First-principles data

Formula  Space group  Case  Theory  Remark  Surface energy [J/m2]
Y5Te4Se4  C2/m  (001) facet  r²SCAN+rVV10  -  0.2
Re5NbTa4  I4/mmm  (102) facet  DFT-r2SCAN  -  3.7
Y7Ge6Se20  P2/m  (001) surface  r²SCAN+rVV10  -  0.1
PbLu2Se4  Pnma  (001) surface  r²SCAN+rVV10  -  0.7
wurtsalt ZrZnN2  -  (01-12) facet  DFT-r2SCAN  -  1.4
In3Pt5  R3m  (10-11) facet  DFT-r2SCAN  -  1.2
Zn2Be2MgPo5  C2  (102) facet  DFT-r2SCAN  -  0.3
ZrSb2  P4/nmm  (110) facet  DFT-r2SCAN  -  0.6
CuSe2O5  C2/c  (310) facet  r²SCAN+U+rVV10  -  0.4
AlB2-type YB2  -  (11-22) facet  DFT-r2SCAN  -  2.0
Y2CdSe4  Imma  (121) surface  r²SCAN+rVV10  -  0.6
MoIn30YSe40S8  P1  (011) facet  r²SCAN+rVV10  -  0.4
WO3  P21/c  (110) facet  DFT-r2SCAN  perhaps lowered by a distortion  0.6
BiK3O  C2/m  (010) facet  r²SCAN+rVV10  -  0.3
Ba2Th3Sn3C  P63/mcm  (0001) surface, another cut  DFT-r2SCAN  -  0.7
BiPt2Sm5  I4/mcm  (001) facet  DFT-r2SCAN  -  0.7
BeGe20Si10N40  Pm  (10-1) facet  DFT-r2SCAN  -  2.0
InSc2S4  Fd-3m  (311) facet  DFT-r2SCAN  -  0.5
ZnMgLi6P  P3m1  (0001) facet  DFT-r2SCAN  -  0.5
Mg9Ge2S8  R3m  (11-20) facet  DFT-r2SCAN  -  0.7
BaCa3Mg8N8  P-3m1  (0001) surface  DFT-r2SCAN  -  1.0
Re4WNbTa4  I4/mmm  (107) facet  DFT-r2SCAN  -  3.7
perovskite IrSrO3  -  (110) facet  DFT-r2SCAN  -  1.2
CaBe2As2  P-3m1  (01-11) surface  r²SCAN+rVV10  -  0.6
FeAsO4  P-1  (001) facet  r²SCAN+U  -  0.3
BaNd2S4  Pnma  (101) surface  r²SCAN+rVV10  -  0.8
PaLaO4  R-3m  (01-12) facet  DFT-r2SCAN  -  0.8
RbWO3  Pm-3m  (100) surface  DFT-r2SCAN  -  0.9
HgBaSe2  Pmc21  (120) facet  r²SCAN+rVV10  -  0.5
Ca7BaTe8F48  I4mm  (112) facet  DFT-r2SCAN  -  0.3
Ba4Li2Si4O12Te  I-42m  (110) facet  DFT-r2SCAN  -  0.8
Pb3Ir4O14  R-3m  (10-14) surface  DFT-r2SCAN  -  1.3